We ran r²SCAN+rVV10//rev-vdW-DF2 on O2 on CH2CHCH2/Ir(211) at a precoverage of 1.8 CH2CHCH2/nm² (lateral cell area: 1.09 nm²) (remark: the same calculation in rev-vdW-DF2 missed its lab check on clean surfaces) and found that its adsorption energy ΔE_ads (exothermic negative) is -2.54 eV.
When H_{i}-V_{Ga} in GaP (-2 charge state, C_3v configuration) is calculated with PBEsol at r²SCAN's lattice, the H–P bond length at the defect (64-site supercell, single k-point) is 1.443 Å.
We ran r²SCAN on HSE06 geometries on Zr_{Si}-Hf_{Si} in quartz (O2Si) (P3221) (charge +1, spin 1/2, about C1 symmetry, nucleus: Si with 4 O at 1.60 to 1.62 Å, 3.28 Å from the atom with the most spin) and found that its spin density integrated over the atom's Voronoi cell is 0.000 electrons.
When gaseous Pd(acac)2 (name: bis(acetylacetonato)palladium) is calculated with G0W0@ωB97X-D3(BJ)//ωB97X-D3(BJ) (remark: not checked against measurements), the binding energy of occupied level 19 counted down from the HOMO, degenerate levels counted once is 14.6 eV, the binding energy of occupied level 20 counted down from the HOMO, degenerate levels counted once is 15.0 eV, the binding energy of occupied level 21 counted down from the HOMO, degenerate levels counted once is 15.2 eV, the binding energy of occupied level 22 counted down from the HOMO, degenerate levels counted once is 16.1 eV, the binding energy of occupied level 23 counted down from the HOMO, degenerate levels counted once is 16.4 eV and the binding energy of occupied level 24 counted down from the HOMO, degenerate levels counted once is 16.7 eV.
We ran r²SCAN ΔSCF on r²SCAN+rVV10 geometries on an N atom (in a molecule with no bond to the surface; bonded to 2 C and Si; accepting an H bond from O) of intact adsorbed SiMe3(NEt2) on amorphous Al2O3 surface with OH at an areal density of 7.2 nm⁻² (adsorption density 0.90 nm⁻²) (remark: its lab check passed, but had no case like this; one small patch, and a learned potential made the glass; the surface is metastable, as it has a lower form) and found that its EB(N 1s) (adsorbate-free surface E_vac = 0, calibrated to one experimental line) is 403.58 eV.
When Cl_{O}-Be_{Ga} in β-Ga2O3 (C2/m) (charge +1, spin 1/2, on the Ga site with 4 O at a mean 1.84 Å and the O site with 3 Ga at a mean 1.91 Å, about C1 symmetry, nucleus: O with 3 Ga at 1.88 to 2.03 Å, 2.31 Å from the atom with the most spin) is calculated with PBEsol on HSE06 geometries, the isotropic part of the ¹⁷O hyperfine tensor is -42.6 MHz, the A_dip(¹⁷O) (A∥ = A_iso + 2A_dip) is -50.6 MHz, the electric quadrupole interaction constant eQV_zz/h of O-17 is -0.65 MHz and the spin density integrated over the atom's Voronoi cell is 0.319 electrons.
When a Zn atom (bonded to 4 O; to 5 O without the defect; 3.89 Å from the defect) at interstitial H (charge -1; as a hydroxyl; nearest metals In at 2.6 Å, In at 2.6 Å, In at 2.6 Å, Ga at 2.7 Å and Zn at 2.9 Å) in a-In–Ga–Zn–O with cation ratio In:Ga:Zn = 5:1:6 is calculated with DFT (r2SCAN) (remark: such values missed their lab check; a learned potential made the glass; it may ionize in a larger cell; metals trap two of the electrons, and in HSE06 such forms are almost never as stable as charge +1; includes a lasting rearrangement of the glass; the sign means little, as η is near 1), the ⁶⁷Zn NMR quadrupolar coupling parameter C_Q is -15.4 MHz and the asymmetry parameter of the nuclear quadrupole interaction is 0.90.
We ran HSE06 on r²SCAN geometries on an O atom (bonded to 1 In and 2 Ga; 2.37 Å from the defect) at an O vacancy (charge +2; the missing O was bonded to 3 Ga; nearest metals Ga at 1.6 Å, Ga at 2.4 Å, Ga at 3.1 Å, In at 3.3 Å and Ga at 3.6 Å) in amorphous In-Ga mixed oxide with a molar In-to-Ga ratio of 1:5 (remark: such values missed their lab check; a learned potential made the glass; includes a lasting rearrangement of the glass) and found that its ¹⁷O quadrupole coupling constant (C_Q) is -4.55 MHz.
We ran hybrid DFT (HSE06) on the point defect C_{S} in tungstenite (S2W) (P63/mmc) (net magnetization 0 μB (q = 0), 1 μB (q = -1)) (remark: such values missed their lab check) and found that its emission bandwidth at 0 K for electron capture by a center of charge 0 is 0.14 eV and its emission FWHM at 0 K for hole capture in charge state -1 is 0.12 eV.
When an In atom (bonded to 5 O; to 6 O without the defect; 3.65 Å from the defect) at an O vacancy (charge +2; the missing O was bonded to 1 In and 2 Ga; nearest metals Ga at 1.7 Å, Ga at 2.2 Å, In at 2.3 Å, Zn at 3.1 Å and In at 3.3 Å) in a-In–Ga–Zn–O with cation ratio In:Ga:Zn = 2:1:1 is calculated with DFT (r2SCAN) (remark: such values missed their lab check, which had only other elements; a learned potential made the glass; includes a lasting rearrangement of the glass), the QCC C_Q for In-115 is 339 MHz and the asymmetry parameter of the nuclear quadrupole interaction is 0.59.
When InLu2Ni2 (Cmmm) ((100) top surface, in-plane current perpendicular to [001], single crystal, fully diffuse surfaces, setting with a < b) is calculated with r²SCAN + a Boltzmann size-effect model (remark: not checked against measurements; its bulk resistivity comes from a calculation that missed its lab check), the electrical resistivity as a 5 nm thin film at 295 K is 55.5 μΩ-cm, the electrical resistivity as a 10 nm thin film at 295 K is 45.7 μΩ-cm and the electrical resistivity as a 20 nm thin film at 295 K is 40.0 μΩ-cm.
When gold diffusing by the vacancy mechanism in Al3Ni2 (P-3m1) (Ni-site substitutional–vacancy pair, vacancy also on the Ni site) is calculated with DFT (r2SCAN), the Q_Bader(Au), lowest-energy state is -2.94 e, the magnetic moment of the gold atom in the minimum-energy configuration is 0 μB, the relaxation volume Ω_rel of the lowest-energy state is 7.1 Å^3, the closest Au-Al contact in the lowest-energy structure is 2.55 Å and the closest Au-Ni contact in the lowest-energy structure is 2.80 Å.